ordered Zr0.5Ti0.5Nb2 (space group P2/m) by DFT-r2SCAN => magnitude of CQ(Ti) 10.6 MHz, max. NQR freq. (Ti) 2.15 MHz
KNpH2Cl8 (space group P-1) by r²SCAN+rVV10 shifted to the HSE06 gap => n(0) 1.78, ε_inf 3.17, optical constant n at 589 nm 1.84, birefringence Δn at long wavelengths 0.088, birefringence at 589 nm 0.102, optical absorption edge at 1 μm⁻¹ (direct transitions only) 3.50 eV
cesium thiocyanate (space group Pnma) by r²SCAN+rVV10 shifted to the HSE06 gap => n(0) 1.78, ε_inf 3.16, optical constant n at 589 nm 1.82, birefringence Δn at long wavelengths 0.267, birefringence at 589 nm 0.298, Abbe number (νd) 28
Nd2MgGe2 (space group P4/mbm) by DFT-r2SCAN => average interband ε₂ between 800 and 2500 nm 16
HgCrPuO6 (space group P2_1/c) by DFT-r2SCAN => volume per atom 14.1 Å³/atom
Sr3Cu2Fe2O5Se2 (space group I4/mmm) by DFT-HSE06 => theoretical band-gap energy 1.97 eV
C14H20O2 (space group P-1) by r²SCAN+rVV10 => crystallographic density Dx 1.23 g/cm3
LaAuIn (space group P-62m) by DFT-r2SCAN => 5s-projected electron count per In site in the occupied bands 1.2, occupied In 5s band centre relative to EF -5.60 eV, 5p-projected electron count per In site in the occupied bands 2.2, occupied In 5p band centre relative to EF -2.37 eV
VMoZn4 (space group F-43m) by DFT-r2SCAN => V magnetic moment -1.75 μ_B, Mo magnetic moment 1.53 μ_B
BaTeO3 (space group P21) by DFT-r2SCAN => 2p-projected electron count per O site in the occupied bands 5.1, occupied O 2p band center relative to the valence band maximum -1.70 eV
YRhNpO6 (space group P-31c) by r²SCAN+U => electric field gradient Vzz at Y -4.62 ×10²¹ V/m², Y quadrupolar asymmetry parameter ηQ 0.00, electric field gradient Vzz at Rh -3.84 ×10²¹ V/m², Rh quadrupolar asymmetry parameter ηQ 0.00, electric field gradient Vzz at O 7.19 ×10²¹ V/m², O quadrupolar asymmetry parameter ηQ 0.71
Hf2PdGa (space group Amm2) by DFT-r2SCAN => bulk modulus B 145 GPa
CsLiUP2S8 (space group R-3c) by DFT-HSE06 => theoretical minimum direct band gap 2.72 eV
BaAg2Te2 (space group P-1) by r²SCAN+rVV10 => bulk modulus B 39 GPa
NbFeGe2 (space group P4/nmm) by DFT-r2SCAN => elastic tensor component C11 248 GPa, elastic tensor component C12 140 GPa, elastic tensor component C13 98.4 GPa, elastic tensor component C33 233 GPa, elastic tensor component C44 92.9 GPa, elastic tensor component C66 139 GPa
CaZrP (space group P4/nmm) by DFT-r2SCAN => magnitude of CQ(Zr) 7.14 MHz, max. NQR freq. (Zr) 2.14 MHz, electric field gradient Vzz at P -0.16 ×10²¹ V/m², P quadrupolar asymmetry parameter ηQ 0.00